Computed values

Formula, Space group, System, Theory, Remark, Isotropic ²⁹Si hyperfine parameter A_iso [MHz], Anisotropic part b of the silicon-29 hyperfine interaction (where A∥ = a + 2b) [MHz]
diamond cubic Si, No. 227, "vacancy–aluminum defect pair (Va(Si)–Al(Si)), charge -2, spin 1/2, about C2h symmetry, nucleus: Si with 3 Si at 2.35 to 2.41 Å and 1 Al at 2.74 Å, with the most spin, mean of 4 alike", r²SCAN on HSE06 geometries, the isotropic part lacks core polarization, -154, -15.0